Calculated properties

When Ga6AlBN4As4 (P1, triclinic) (biaxial ε_∥ = +1.5%, (001) plane) is calculated with DFT-r2SCAN, the maximum first-shell Al–neighbour separation r_max is 1.864 Å and the ε_zz (z normal to the (001) plane) is -0.936 %.
We ran r²SCAN+rVV10 on AlB2N3 (Cm) (at 4.5 GPa) and found that its maximum first-shell Al–neighbour separation r_max is 1.949 Å and its dilatation ΔV/V is -4.993 %.
When Al4NAs3 (Amm2) (at 4 GPa) is calculated with DFT-r2SCAN, the maximum first-shell Al–neighbour separation r_max is 2.330 Å and the dilatation ΔV/V is -4.122 %.
When AlIn2Se3 (P1, triclinic) (ε_[010] = +2.4%, uniaxial) is calculated with HSE06+D3, the maximum first-shell Al–neighbour separation r_max is 2.694 Å and the mean transverse normal strain is -0.589 %.
We ran DFT-HSE06 on LaAlSe2 (Cm) (at 6 GPa) and found that its maximum first-shell Al–neighbour separation r_max is 2.579 Å and its dilatation ΔV/V is -8.209 %.
We ran DFT-PBEsol on Ce2Ru2Al2C (C2/m) (-0.5% uniaxial strain along [100]) and found that its maximum first-shell Al–neighbour separation r_max is 2.741 Å and its mean transverse normal strain is 0.151 %.
We ran DFT-r2SCAN on Al3Te2Se2 (C2/m, monoclinic) (biaxial ε_∥ = +1.5%, (100) plane) and found that its maximum first-shell Al–neighbour separation r_max is 2.978 Å and its ε_zz (z normal to the (100) plane) is -0.781 %.
When Rh5Al3 (Cmmm) is calculated with DFT-r2SCAN, the maximum first-shell Al–neighbour separation r_max is 3.205 Å.
When CuAl6 (C2/m, monoclinic) (pressure: 15 GPa) is calculated with DFT-r2SCAN, the maximum first-shell Al–neighbour separation r_max is 2.725 Å and the dilatation ΔV/V is -11.05 %.